Calculated properties

FeCo8 in #162; r²SCAN; bulk modulus K 208 GPa